{"formula": "Ni4TiPbO8", "sg": "F-43m", "xc": "LDA", "remark": "not the ground state", "magnetic moment [μ_B/atom]": 0.53}